[SOGGA11] BiSn4Te5 (No. 166), neutral antisite Bi on the Te sublattice (Bi_Te) (site 3 of 3), pure-element reservoirs, 30-atom supercell (remark: doubtful: it includes the strain energy of another functional's geometry): defect formation energy = 0.40 eV
[DFT-HSE06] K3Nb2O9Ta (No. 6), Ba-on-K substitution (Ba_K) (site 3 of 3), sublattice concentration 1/6: calculated widest band gap in the vicinity of the Fermi level = 2.637 eV, calculated energy of the lowest unoccupied state relative to the highest occupied state = 0.000 eV